First-principles data

When C26H10N4 (P-1) (at 4 GPa) is calculated with HSE06+D3(BJ), the theoretical smallest direct gap is 0.888 eV.
When TiBi2FeO6 (R3) is calculated with DFT (PBEsol) (remark: without LO-TO splitting), the highest zone-center phonon is 617 cm-1.
We ran DFT (PBEsol) on Ga2Mo3 (P4/mbm) (on the lattice of Mo3Al2) and found that its theoretical band gap is 0.00 eV.
When C6H10Cl4N4Sn (P-1) is calculated with r²SCAN+rVV10, the hole mass (harmonic mean over directions) is 1.433 m_e.
We ran DFT (PBEsol) on C3N2Zr6 (C2/m) and found that its formation energy is -1.33 eV/atom.
We ran DD-RSH-CAM on Br3Cl4Cs4ISr2 (Amm2) and found that its theoretical band gap is 7.01 eV.
When NbTa4PtAl2 (Pm) is calculated with HSE06 hybrid DFT, the theoretical band gap is 0.00 eV.
When hexagonal Laves phase Co3GeMn2 (P6_3/mmc) (-1% biaxial strain in the (11-20) plane) is calculated with DFT (PBEsol), the magnetic moment is 1.62 μB/atom.